First-principles data

compound, method, shortest bond from adsorbate C to surface Co [Å], longest C-H bond length within the adsorbate [Å], longest C-C bond length within the adsorbate [Å]
CH2CCH/Co(0001), rev-vdW-DF2, 1.99, 1.10, 1.42